Calculated properties

## NaCd2GaSe2S2 (Fmm2)
rVV10 results
remark: doubtful: it includes the strain energy of another functional's geometry
formation energy referenced to the I-42m phases of NaCd2GaS4 and NaCd2GaSe4: 3.419 meV/atom